Calculated properties

We ran ωB97M-V/SMD//B3LYP-D4 on the rupture of the Si–N linkage upon HF2⁻ attack on SiF3–NHSiH3 (a molecular model of silicon nitride) in aqueous media (no further explicit waters, etchant at 1 mol/L, associative path) (remark: this method missed its lab check; the change with temperature is unreliable; with so few waters the separated reactants lie too high, so the etchant seems too reactive; ωB97M-V's Si-N barriers are far below those from measured etch rates) and found that its ΔG‡(80 °C, largest rise from reactants or any earlier minimum) is 40.5 kJ mol⁻¹ and its log10(k_Eyring/s⁻¹) per bond at 80 °C with 1 mol/L etchant is 6.9.

We ran ωB97M-V/SMD//B3LYP-D4 on aqueous-phase germanium–oxygen bond cleavage by HF in germanium modeled as the Ge(GeH3)3–OH cluster (3 further explicit waters, etchant at 1 mol/L, direct path with no adduct) (remark: this method missed its lab check; the change with temperature is unreliable) and found that its ΔG‡(80 °C, largest rise from reactants or any earlier minimum) is 85.7 kJ mol⁻¹ and its log10(k_Eyring/s⁻¹) per bond at 80 °C with 1 mol/L etchant is 0.2.

We ran ωB97M-V/SMD//B3LYP-D4 on the aqueous cleavage of the Sn-O bond of Sn(OH)3-OSn(OH)3 (a cluster model of SnO2) by acid hydrolysis with H3O⁺ (no further explicit waters, etchant at 1 mol/L, hydrolysis) (remark: this method missed its lab check; the change with temperature is unreliable; the metal has fewer neighbors than in many solids, so may react far more easily than its film; the metal may hold too few waters; with so few waters the separated reactants lie too high, so the etchant seems too reactive; ωB97M-V's barriers on metals are below measured ones; forms with a further bridge, which can be much lower, were left out) and found that its ΔG‡(80 °C, largest rise from reactants or any earlier minimum) is 51.5 kJ mol⁻¹, its log10(k_Eyring/s⁻¹) per bond at 80 °C with 1 mol/L etchant is 5.2, its ΔG‡(160 °C, largest rise from reactants or any earlier minimum) is 52.9 kJ mol⁻¹ and its log10(k_Eyring/s⁻¹) per bond at 160 °C with 1 mol/L etchant is 6.6.

When the breaking of the Si-N bond by F⁻(aq) in silicon nitride modeled as the cluster SiF3-NHSiH3 (3 further explicit waters, etchant at 1 mol/L, associative path) is calculated with ωB97M-V/SMD//B3LYP-D4 (remark: this method missed its lab check; the change with temperature is unreliable; ωB97M-V's Si-N barriers are far below those from measured etch rates), the ΔG‡(80 °C, largest rise from reactants or any earlier minimum) is 52.2 kJ mol⁻¹ and the log10(k_Eyring/s⁻¹) per bond at 80 °C with 1 mol/L etchant is 5.1.

We ran ωB97M-V/SMD//B3LYP-D4 on HF2⁻-induced Ga–O cleavage of the anionic gallium silicate cluster model [Ga(OH)3-OSi(OH)3]⁻ in water (3 further explicit waters, etchant at 1 mol/L, a path on which the metal first binds the new group) (remark: this method missed its lab check; the change with temperature is unreliable; continuum solvation is poor at so high a charge; the metal has fewer neighbors than in many solids, so may react far more easily than its film; the metal may hold too few waters; ωB97M-V's barriers on metals are below measured ones; forms with a further bridge, which can be much lower, were left out) and found that its ΔG‡(80 °C, largest rise from reactants or any earlier minimum) is 45.7 kJ mol⁻¹ and its log10(k_Eyring/s⁻¹) per bond at 80 °C with 1 mol/L etchant is 6.1.

We ran ωB97M-V/SMD//B3LYP-D4 on Si–O bond cleavage in Si(OSiH3)(OH)2-OSiH3 (SiO2 cluster model) by HF with H3PO4 in aqueous solution (3 further explicit waters, etchant at 1 mol/L, its parts already together, associative path) (remark: this method missed its lab check; the change with temperature is unreliable) and found that its ΔG‡(80 °C, largest rise from reactants or any earlier minimum) is 73.0 kJ mol⁻¹, its log10(k_Eyring/s⁻¹) per bond at 80 °C with 1 mol/L pre-associated etchant is 2.1, its ΔG‡(160 °C, largest rise from reactants or any earlier minimum) is 91.0 kJ mol⁻¹ and its log10(k_Eyring/s⁻¹) per bond at 160 °C with 1 mol/L pre-associated etchant is 2.0.

When the aqueous-phase H2O2 oxidation of the Si-Si bond in a Si(GeH3)(SiH3)(OH)-SiH3 cluster representing SiGe (3 further explicit waters, etchant at 1 mol/L, multistep oxidation) is calculated with ωB97M-V/SMD//B3LYP-D4 (remark: this method missed its lab check; the change with temperature is unreliable), the ΔG‡(80 °C, largest rise from reactants or any earlier minimum) is 117.6 kJ mol⁻¹ and the log10(k_Eyring/s⁻¹) per bond at 80 °C with 1 mol/L etchant is -4.5.

When the aqueous oxidation of the Ge-Ge bond of GeH3-GeH3 (a cluster model of germanium) by H2O2 (3 further explicit waters, etchant at 1 mol/L, one-step oxidation) is calculated with ωB97M-V/SMD//B3LYP-D4 (remark: this method missed its lab check; the change with temperature is unreliable; B3LYP-D4 and ωB97M-V disagree, so the saddle may be misplaced; probably too high, as this functional overestimates saddles with a long O-O bond; ωB97M-V's barriers for Ge and SiGe are far above those from measured etch rates), the ΔG‡(80 °C, largest rise from reactants or any earlier minimum) is 192.3 kJ mol⁻¹ and the log10(k_Eyring/s⁻¹) per bond at 80 °C with 1 mol/L etchant is -15.6.

We ran ωB97M-V/SMD//B3LYP-D4 on HF-induced splitting of Si(OH)F2-OSi(OH)3 (SiO2 model cluster) at its Si–O bond with H3O⁺ as co-reactant under aqueous conditions (3 further explicit waters, etchant at 1 mol/L, its parts already together, associative path) (remark: this method missed its lab check; the change with temperature is unreliable) and found that its ΔG‡(80 °C, largest rise from reactants or any earlier minimum) is 47.5 kJ mol⁻¹ and its log10(k_Eyring/s⁻¹) per bond at 80 °C with 1 mol/L pre-associated etchant is 5.8.

When the aqueous cleavage of the Si-O bond of Si(CH3)(OH)2-OSiH3 (a cluster model of a low-k organosilicate) by water (helped by HF) (3 further explicit waters, etchant at 1 mol/L, direct path with no adduct) is calculated with ωB97M-V/SMD//B3LYP-D4 (remark: this method missed its lab check; the change with temperature is unreliable), the ΔG‡(80 °C, largest rise from reactants or any earlier minimum) is 108.6 kJ mol⁻¹ and the log10(k_Eyring/s⁻¹) per bond at 80 °C with 1 mol/L etchant is -3.2.

When the attack of OH⁻ on SiF3-CH2SiH3 (a cluster representing SiC or SiCO) with Si–C cleavage in water (3 further explicit waters, etchant at 1 mol/L, associative path) is calculated with ωB97M-V/SMD//B3LYP-D4 (remark: this method missed its lab check; the change with temperature is unreliable), the ΔG‡(80 °C, largest rise from reactants or any earlier minimum) is 138.9 kJ mol⁻¹ and the log10(k_Eyring/s⁻¹) per bond at 80 °C with 1 mol/L etchant is -7.7.

We ran ωB97M-V/SMD//B3LYP-D4 on the aqueous cleavage of the Sn-O bond of Sn(OH)3-OSi(OH)3 (a cluster model of a silicate of Sn) by acid hydrolysis with H3O⁺ (3 further explicit waters, etchant at 1 mol/L, hydrolysis) (remark: this method missed its lab check; the change with temperature is unreliable; the metal has fewer neighbors than in many solids, so may react far more easily than its film; the metal may hold too few waters; ωB97M-V's barriers on metals are below measured ones; forms with a further bridge, which can be much lower, were left out) and found that its ΔG‡(80 °C, largest rise from reactants or any earlier minimum) is 45.8 kJ mol⁻¹, its log10(k_Eyring/s⁻¹) per bond at 80 °C with 1 mol/L etchant is 6.1, its ΔG‡(160 °C, largest rise from reactants or any earlier minimum) is 47.1 kJ mol⁻¹ and its log10(k_Eyring/s⁻¹) per bond at 160 °C with 1 mol/L etchant is 7.3.